Computed values

formula  space group  system  functional  remark  result  lab value
Cd₂TaN₃  C2/m, monoclinic  -  DFT (PBEsol)  doubtful  harmonic average of the effective mass of holes over crystal directions 0.575 m_e  -
SnGe₃O₈  C2/m, monoclinic  [100] axis strained uniaxially by +2%  r2SCAN meta-GGA  -  harmonic average of the effective mass of holes over crystal directions 1.428 m_e; strain energy Es 2.093 meV per atom; longitudinal stress in uniaxial tension (+) or compression (−) 3.583 GPa  -
KAg3CdC6N6  P312  -  r2SCAN meta-GGA  -  harmonic average of the effective mass of holes over crystal directions 0.893 m_e  -
C₅H₅NO₃S  P2₁/c, monoclinic  external pressure of 6 GPa  r2SCAN+D3(BJ)  doubtful  harmonic average of the effective mass of holes over crystal directions 4.351 m_e  -
PtN₂  Pa3̄, cubic  (001) plane strained biaxially by +0.8%  DFT (PBEsol)  doubtful  harmonic average of the effective mass of holes over crystal directions 0.255 m_e  -
Hf₂Se₅S  Pm, monoclinic  -  GAM  -  harmonic average of the effective mass of holes over crystal directions 0.417 m_e  -
C₂Cl₄N₃P  Cmcm, orthorhombic  [001] axis strained uniaxially by -1%  r2SCAN+rVV10  -  harmonic average of the effective mass of holes over crystal directions 1.776 m_e; strain energy Es 0.223 meV per atom; longitudinal stress in uniaxial tension (+) or compression (−) -0.393 GPa  -
BiSe2  C2/m  -  r2SCAN+D3(BJ)  -  harmonic average of the effective mass of holes over crystal directions 0.245 m_e  -
RbTaBr₆  R3̄m, rhombohedral  -  DFT-LDA  doubtful: the result may owe much to the strain of another method's geometry  harmonic average of the effective mass of holes over crystal directions 1.805 m_e  -
Sc₂GeO₄  R3̄m, rhombohedral  external pressure of 1.5 GPa  r2SCAN meta-GGA  -  harmonic average of the effective mass of holes over crystal directions 2.303 m_e  -
Mg₄SeSTe₂  Aem2, orthorhombic  -  optPBE-vdW  -  harmonic average of the effective mass of holes over crystal directions 0.747 m_e; VRH shear modulus G 15.47 GPa; modulus of elasticity (Hill average) 41.31 GPa; VRH Poisson's ratio 0.335; speed of sound (longitudinal, polycrystalline) 4.358 km s⁻¹  -
CsK₂MnS₄  I4̄2m, tetragonal  -  r2SCAN meta-GGA  doubtful  harmonic average of the effective mass of holes over crystal directions 2.629 m_e  -
Li₄Si₂S₅O  Cm, monoclinic  -  DFT (PBEsol)  -  harmonic average of the effective mass of holes over crystal directions 0.817 m_e  -
ZrP2O6H2  P-3m1  +0.8% biaxial strain in the (0001) plane  DFT-LDA  -  harmonic average of the effective mass of holes over crystal directions 1.886 m_e  -
zinc-blende CdSe  -  +2.4% biaxial strain in (110), no Poisson relaxation  SCAN  -  harmonic average of the effective mass of holes over crystal directions 0.211 m_e; strain energy Es 10.76 meV per atom; half-trace of the in-plane stress tensor (compression negative) 2.576 GPa  unstrained CdSe (P63mc): hole mass 0.6 m_e (density-of-states)
CsAlS₂  C2/c, monoclinic  -  r2SCAN meta-GGA  -  harmonic average of the effective mass of holes over crystal directions 1.918 m_e  -